Calculated properties

La$_2$RhN$_3$ (Immm)
functional: r²SCAN
plasma energy: 3.8 eV
root mean square Fermi speed: 0.46 ×10⁶ m/s
coupling weighted logarithmic mean phonon energy: 29 meV
coupling weighted root mean square phonon energy: 41 meV
lambda times mean square phonon energy: 410 meV²
phonon energy below which half of lambda lies: 31 meV

LiTl$_2$CuSe$_4$ (I$\bar{4}$)
functional: r2SCAN+rVV10
remark: without LO-TO splitting
highest zone-center phonon frequency: 373 cm⁻¹

Re$_3$As$_7$ (Im$\bar{3}$m)
functional: r²SCAN
rms displacement along one axis at 0 K (Re): 0.027 Å
rms displacement along one axis at 0 K (As): 0.036 Å

Ag$_2$ScInO$_4$ (P$\bar{3}$m1)
functional: r²SCAN
isochoric specific heat at 298 K: 0.369 J/(g K)